- Sc4Hf3ZrN8 (R-3m): r2SCAN N 2p electron count per atom (filled states) 4.2, centre of gravity of the occupied N 2p states with respect to the Fermi energy -4.96 eV